α-quartz O2Si, As-C pair (AsSi–CO), defect charge 0, electron spin 1/2, point symmetry ~C1 by HSE06 hybrid DFT → sum of As atomic spin populations 0.02 electrons, sum of C atomic spin populations 0.72 electrons, sum of O atomic spin populations 0.21 electrons, sum of Si atomic spin populations 0.04 electrons
zinc-blende GaAs [F-43m], N on As's site next to a vacancy of Ga, charge -1, spin 1, about Cs symmetry by PBEsol on HSE06 geometries → sum of As atomic spin populations 1.61 electrons, sum of Ga atomic spin populations 0.34 electrons, sum of N atomic spin populations 0.05 electrons
Si, As-N pair (As_Si–N_i), defect charge +1, electron spin 1/2, point symmetry ~C1 by r2SCAN on HSE06 geometries (remark: this charge is never the stable one) → sum of As atomic spin populations 0.01 electrons, sum of N atomic spin populations 0.02 electrons, sum of Si atomic spin populations 0.97 electrons